Simulation summary

Crystal; Symmetry; Theory; G_VRH [GPa]; Aggregate Young's modulus Y (VRH) [GPa]; C11 [GPa]; C12 [GPa]; C13 [GPa]; C33 [GPa]
Mg2LuAu2Ga2; R-3m; PET-OMat-S (machine-learned potential); 32.57; 85.04; 142.4; 66.49; 51.30; 75.63